crystal, space group, method, r²SCAN bandgap including SOC [eV]
ZnBeTe2, Pna21, r2SCAN+SOC, 2.05